DFT results

At the vdW-DF2 level, W2Mo2RuRhCo10 in Imm2 (remark: doubtful: it includes the strain energy of another functional's geometry) shows a mixing energy relative to WMoRhCo5 and WMoRuCo5 in the Amm2 structure of 0.574 meV/atom.